{"compound": "ordered In0.6Al0.4P0.4Sb0.6", "space_group": "R3m, No. 160", "system": "lattice fixed to that of In3Al2As2Sb3", "method": "DFT (r2SCAN)", "remark": "without LO-TO splitting", "highest-frequency Γ mode without LO–TO splitting [cm⁻¹]": 404}
{"compound": "ordered Mg0.25Zn0.25Hg0.5S", "space_group": "I-42m, No. 121", "method": "DFT (PBEsol)", "remark": "without LO-TO splitting", "highest-frequency Γ mode without LO–TO splitting [cm⁻¹]": 333}
{"compound": "In2YSi2", "space_group": "I4/mmm", "method": "DFT (PBEsol)", "remark": "without LO-TO splitting", "highest-frequency Γ mode without LO–TO splitting [cm⁻¹]": 425}
{"compound": "AgFeSb", "space_group": "P4/nmm", "method": "DFT (r2SCAN)", "remark": "without LO-TO splitting", "highest-frequency Γ mode without LO–TO splitting [cm⁻¹]": 221}
{"compound": "BaZnO2", "space_group": "P3_121, No. 152", "method": "DFT (PBEsol)", "remark": "without LO-TO splitting", "highest-frequency Γ mode without LO–TO splitting [cm⁻¹]": 616}
{"compound": "B2NAs", "space_group": "R3m, No. 160", "method": "DFT (PBEsol)", "remark": "without LO-TO splitting", "highest-frequency Γ mode without LO–TO splitting [cm⁻¹]": 1068}
{"compound": "ZrTa2Al4", "space_group": "I4/mmm, No. 139", "method": "hybrid DFT (HSE06)", "remark": "without LO-TO splitting", "highest-frequency Γ mode without LO–TO splitting [cm⁻¹]": 434}
{"compound": "Sn5Si2C", "space_group": "P3m1", "system": "at 4 GPa", "method": "DFT (PBEsol)", "remark": "without LO-TO splitting", "highest-frequency Γ mode without LO–TO splitting [cm⁻¹]": 706}
{"compound": "BaCuAlSi2", "space_group": "I-4m2", "system": "+1.6% uniaxial strain along [001]", "method": "SevenNet-l3i5 (machine-learned potential)", "remark": "without LO-TO splitting", "highest-frequency Γ mode without LO–TO splitting [cm⁻¹]": 300}
{"compound": "RaNiBr6", "space_group": "R-3m", "method": "DFT (r2SCAN)", "remark": "without LO-TO splitting", "highest-frequency Γ mode without LO–TO splitting [cm⁻¹]": 261}
{"compound": "ordered SnSi1.5Ge0.5C2", "space_group": "R3m, No. 160", "system": "external pressure of 4.5 GPa", "method": "DFT (r2SCAN)", "remark": "without LO-TO splitting", "highest-frequency Γ mode without LO–TO splitting [cm⁻¹]": 837}
{"compound": "InMnGaF6", "space_group": "P312, No. 149", "system": "-1.5% biaxial strain parallel to (0001)", "method": "hybrid DFT (HSE06)", "remark": "without LO-TO splitting", "highest-frequency Γ mode without LO–TO splitting [cm⁻¹]": 513}